Calculated properties

At the PBE0-D3(BJ)//ωB97X-D3(BJ) level, the gas-phase dissociative ionization e⁻ + BH(tBu)2 → B(tBu)2⁺ + H + 2 e⁻ (remark: not checked against measurements) shows a thermochemical threshold at 0 K of 9.70 eV.
According to PBEsol on r2SCAN geometries, the point defect Cr_Ni in orthorhombic nickel monosilicide (space group No. 62) (remark: not checked against measurements) has a solution energy of Cr relative to bulk Cr and bulk Ni of 1.32 eV.
At the HSE level, substitutional Cl at the S site in a freestanding 2H-MoS2 monolayer under a compressive biaxial strain of 2% (remark: a charge is only barely stable; such values missed their lab check) shows a (0/-) CTL above the VBM of 2.37 eV, a (0/-) CTL below the CBM of 0.13 eV and a vacuum-aligned ε(0/-1) of -3.91 eV.
According to CCSD(T)//ωB97X-D3(BJ), the gas-phase dissociative ionization e⁻ + BMe2(dmp) → BMe(dmp)⁺ + CH3 + 2 e⁻ (dmp: 3-dimethylaminopropyl) (remark: not checked against measurements) has a thermochemical threshold at 0 K of 8.21 eV.
According to GGA-PBEsol, the band of the Si-O stretch of OH bonded to Si (mixed with the motion of the slab's own bonds; bend of OH bonded to Si; one mode per cell) at the reacting site after the step H2O(g) → OH* + H* (at the two atoms of one dimer (bare Si and bare Ge)) on Si(001)-2×1 surface without adsorbates (slab model with a cell area of 2.4 nm²) (remark: not checked against measurements; the product may have lower forms) has an IR intensity per cell with the field normal to the surface of 0.8 km/mol.
At the r²SCAN level, an O atom (bonded to 3 Ga; 2.78 Å from the defect) at an O vacancy (charge +2; the missing O was bonded to 2 Ga and 1 Zn; nearest metals Ga at 2.2 Å, Zn at 2.5 Å, Ga at 2.9 Å, Ga at 3.0 Å and Ga at 3.2 Å) in amorphous 1:4:1 indium-gallium-zinc oxide (remark: such values missed their lab check; a learned potential made the glass; includes a lasting rearrangement of the glass) shows a ¹⁷O NMR quadrupolar coupling parameter C_Q of 6.67 MHz and an asymmetry ηQ of the quadrupole coupling tensor of 0.42.
At the r2SCAN+rVV10 level, the band of the Ru-C stretch of CH bonded to two C and Ru (mixed with the Ru-C stretch of C bonded to three C and Ru; one mode per cell) at the reacting site after the step N-H* + Ru(EtCp)(dmpd) → N-Ru(EtCp)* + Hdmpd (dmpd = 2,4-dimethylpentadienyl) on β-Si3N4(0001) functionalized with NH2 at 6.0/nm² and NH at 6.0/nm² (slab model with a cell area of 1.5 nm²) (remark: the product may have lower forms; less sure, as it couples to atoms that were held) shows a contribution of the assigned motion to the band of 41 %.
At the LAK on r2SCAN geometries level, an In atom (bonded to 5 O; 3.75 Å from the defect) at an O vacancy (charge 0; the missing O was bonded to 1 In and 3 Zn; nearest metals In at 1.5 Å, Zn at 1.9 Å, Zn at 2.2 Å, Zn at 2.9 Å and Zn at 3.3 Å) in amorphous In-Zn-O with In:Zn = 1:1 (remark: such values missed their lab check, which had only other elements; a learned potential made the glass) shows a C_Q (e²qQ/h) of ¹¹⁵In of -108 MHz.
At the PBEsol on HSE06 geometries level, the O_i–Zr_La complex in hexagonal lanthanum oxide (charge +2, spin 1/2, about C1 symmetry, nucleus: La with 7 O at 2.34 to 2.74 Å, 4.76 Å from the atom with the most spin) shows an integrated spin magnetization in the atom's Voronoi volume of 0.004 electrons.
According to HSE, an O vacancy near the interface of SiO2 on Si(111) (2.4 Å into the amorphous SiO2 from interface 1, at a site bonded to 2 Si) (remark: one site in one model; one charge is only metastable; the carrier is trapped on other atoms nearby; its rebonding leaves an atom further out short of a bond; this method missed its lab check; includes rebonding) has an optical (vertical) transition level ε_opt(+1→0) above the valence band edge of Si of 1.11 eV, a relaxation energy after the vertical transition from charge +1 to 0 of 1.85 eV and a configuration coordinate displacement ΔQ for the +1/0 transition of 19.2 amu^½ Å.
At the r2SCAN on HSE06 geometries level, the Ga_Si–Cl_C complex in 4H-silicon carbide (4H polytype, charge +1, spin 1/2, on the hexagonal site of C and the hexagonal site of Si, about Cs symmetry, nucleus: Si with 4 C at 1.89 to 1.91 Å and 1 Si at 2.63 Å, 2.63 Å from the atom with the most spin) shows an integrated spin magnetization in the atom's Voronoi volume of 0.050 electrons.
According to HSE, the F_O–Al_Si complex in α-quartz silica (space group No. 154) (lowest-energy structure taken separately for each charge) (remark: the pair may not be bound; not checked against measurements) has a dΔE_f/dε for (001) in-plane biaxial strain (positive in tension), q = -2, εF = 0 at the VBM of -53 meV/%, a minimum ∂E_form/∂ε over orientations, uniaxial tension along [100] with lateral relaxation, charge state -2, Fermi level at Ev of -55 meV/% and a maximum strain derivative of the defect formation energy over orientations, uniaxial tension along [100], charge state -2, Fermi level at the VBM of 2 meV/%.
According to r²SCAN, the V_O–Al_Y complex in cubic yttrium oxide (space group No. 206) (charge +2, on the Y site with 6 O at 2.25 to 2.33 Å, atom: O with 1 Al at 1.85 Å and 3 Y at 2.30 to 2.62 Å, 1.9 Å from the defect) has a net Bader charge on O in the ground state of -1.58 e and a change in O Bader charge relative to the perfect crystal of -0.11 e.
At the LAK ΔSCF on r2SCAN geometries level, an O atom (neighbours Ga at 1.93 Å (which has 4 O), Zn at 1.98 Å (4 O), In at 2.27 Å (5 O), In at 2.31 Å (6 O); 2.77 Å from the defect) at an O vacancy (charge +2; the missing O was bonded to 2 In, 1 Ga and 1 Zn; nearest metals In at 1.9 Å, Ga at 2.0 Å, In at 2.6 Å, In at 2.9 Å and Zn at 3.2 Å) in amorphous 3:1:2 indium-gallium-zinc oxide (remark: not checked against measurements; a learned potential made the glass; includes a lasting rearrangement of the glass; without the cell's charged background, about 0.2 eV higher per unit of positive charge) shows a core-electron binding energy shift ΔCEBE of O 1s from the O mean in the defect-free film of 0.74 eV.
At the r²SCAN level, the point defect Ir_Ga in zinc blende gallium phosphide (remark: this charge state isn't settled) shows a shortest Ir–P separation, defect charge -2 of 2.28 Å and a Δr(Ir) from the lattice site, q = -2 of 0.17 Å.
According to RPBE//rev-vdW-DF2, N2H4 adsorbed on Mo(321) precovered with 3.0 (CH3)3CN per nm² (1.67 nm² cell) (remark: the same calculation in rev-vdW-DF2 missed its lab check on clean surfaces; the layer has a lower arrangement that the search missed; the search may have missed a lower arrangement of the layer) has an Ead (negative = bound) of -0.49 eV.
According to PBEsol + Landauer transport, tungsten at a Σ7 (321)[-111] symmetrical tilt grain boundary in face-centered cubic copper (replacing Cu, 4.18 solute atoms per nm²) (remark: the same calculation in r2SCAN missed its lab check on pure metals' clean boundaries; may not be converged) has a change in specific resistance relative to the clean grain boundary of 0.764 fΩ m², a resistance-area product of 0.920 fΩ m², a mean electron reflectance of 51.3 % and a Landauer conductance per unit area of 0.5580 ×10¹⁵ S/m².
According to r2SCAN+rVV10 on r2SCAN geometries, an extra Mo atom in amorphous Al3O3N (charge +3, Fermi level at mid-gap, mean over cells' lowest sites) (remark: not checked against measurements; a learned potential made the glass; the glass settled further in some cells) has a heat of solution relative to bulk Mo of 4.17 eV and a solution energy with a gas-phase Mo atom as reference of -1.82 eV.
At the ωB97M-V//ωB97X-D3(BJ) level, the gas-phase dissociative ionization e⁻ + VH(vinyl)3 → VH(vinyl)2⁺ (rearranged) + C2H3 + 2 e⁻ (remark: not checked against measurements; unsure, as CCSD(T) disagrees) shows a thermochemical threshold at 0 K of 7.71 eV.
According to r²SCAN, a near-interface Si vacancy in Al2O3/Si(001) (1.8 Å into the Si from interface 2, the lower (001) face of Si against Al2O3, at a site bonded to 4 Si) (remark: one site in one model; one charge is only metastable; the defect moves or rebonds away from this site; includes a wider rearrangement of the stack; the same calculation in HSE06 missed its lab check) has a Fermi energy relative to the Si VBM at which charge states +1 and 0 are equally stable of -1.08 eV.
At the LAK on r2SCAN geometries level, an O atom (bonded to 1 In and 3 Zn at 1.89 to 2.20 Å) in amorphous In-Zn oxide (In:Zn = 1:2) (defect-free, quenched sample 4) (remark: such values missed their lab check; a learned potential made the glass; the sign means little, as η is near 1) shows a ¹⁷O NMR quadrupolar coupling parameter C_Q of 1.20 MHz.
According to LDA on r2SCAN+rVV10 geometries, a ferroelectric Pca2_1 Hf0.5Zr0.5O2(001) film sandwiched between O-terminated RuO2(100) electrodes under short-circuit conditions (8 cation planes thick, ordered alloy, rutile RuO2 strained to fit the film, abrupt single-domain model, polarization counted from cubic fluorite, with 1/2 O added for each outermost cation at its top interface, polarized toward the top interface) (remark: not checked against measurements; the reference film became distorted at an interface; includes any change in the interface's reconstruction) has an uncorrected change in energy on oxygen uptake by the stoichiometric interface, with O2 at 0 K as reference of -1.01 eV per O added.
At the r²SCAN level, a C dangling bond (backed by three C, a C on a Si site of the top layer) with added SH near the interface of SiO2 on the polar faces of 4H-SiC (model 4) (1.1 Å into the 4H-SiC from its (0001) silicon-face interface with SiO2 (interface 1)) (remark: one site in one model; one charge is only metastable; a lower structure may be missing; its depth differs with its charge; the same calculation in HSE06 missed its lab check) shows a thermodynamic charge-state transition energy (+1/0) measured from the valence band top of 4H-SiC of -0.28 eV.
At the rev-vdW-DF2 level, an ordered monolayer of the phosphonic acid C12H27O3P (R-PO(OH)2 → RPO3H* + ½ H2, R = dodecyl) on bare Ru(10-10) (4.36 molecules per nm², 1 per cell) (remark: this kind of calculation missed its lab check; such tilts were far too large) shows a chain tilt angle from the surface normal of 39 °.